First-principles data

Formula, System, Functional, Remark, Infrared intensity per cell for polarization perpendicular to the surface [km/mol]
bare (0001)-oriented Ru, "band of the rock of CH3 bonded to C (the 3rd highest in wavenumber of 4 such; 2 modes per cell) at the reacting site after the step ZnEt2 → ZnEt* + Et*, 1.0 nm² cell", rev-vdW-DF2, not checked against measurements; the product may have lower forms, 0.0